Computed values

tetragonal InBN2 (I-42d) by HSE06@PBE => computed band gap 2.83 eV
rhombohedral CdSnPSb (R3m) by PET-OMat-S (machine-learned potential) (remark: without LO-TO splitting) => highest zone-center phonon frequency 302 cm-1